Simulation summary

Mo6V [R-3m] by DFT (r2SCAN) → V/N 15 A^3/atom
CeO [Fm-3m], neutral Ce vacancy, supercell size: 32 atoms by DFT (PBEsol) → mean density of states in a window of roughly ±0.4 eV centred on EF 2.361 states/eV per atom